DFT results

With HSE06 ΔSCF on r2SCAN geometries, we obtain for As on Si's site next to B on C's site in 4H-SiC [P63mc] (4H polytype, charge 0, on the C site with 4 Si at 1.89 Å and the Si site with 4 C at 1.89 to 1.90 Å, atom: B with 3 Si at 1.92 to 1.93 Å and 1 As at 1.93 Å, part of the defect) (remark: such values missed their lab check, which had only other elements) a B 1s core-level shift with respect to B_Si in the -1 charge state of -2.74 eV.
With HSE06 ΔSCF on r2SCAN+rVV10 geometries, we obtain for a B atom (in BCl3HHfO2; bonded to 2 O, and to O of the surface) of the adsorbed product of the step B-O-H* + HfCl4 → B-O-HfCl3* + HCl (earlier: BCl3 binds at O-H and loses Cl as HCl, then H2O replaces the grafted group's Cl with OH, releasing HCl (twice)) on (101)-oriented α-cristobalite SiO2 with a single-silanol surface concentration of 4.9 × 10¹⁴ cm⁻² (θ = 0.61 nm⁻²) (remark: not checked against measurements; the product may have lower forms) a B 1s core-level shift with respect to B bound to 3 Cl atoms in gaseous BCl3 of -1.19 eV.
Calculations on a B atom (bonded to 3 Cl, and to Si of the surface) of intact adsorbed BCl3 on unpassivated silicon (100) in the p(2×2) tilted-dimer structure (θ = 0.85 nm⁻²) with PBEsol ΔSCF on r2SCAN+rVV10 geometries (remark: not checked against measurements; at best metastable, as a reacted form is lower) yield a B 1s core-level shift with respect to B bound to 3 Cl atoms in gaseous BCl3 of -4.27 eV.
Calculations on C on N's site next to a vacancy of B in BN [F-43m] (charge -2, atom: B with 1 C at 1.55 Å and 3 N at 1.55 to 1.61 Å, 1.6 Å from the defect) with PBEsol ΔSCF on r2SCAN geometries (remark: such values missed their lab check, which had only other elements) yield a B 1s core-electron binding energy shift (ΔCEBE) relative to the pristine lattice of -2.10 eV.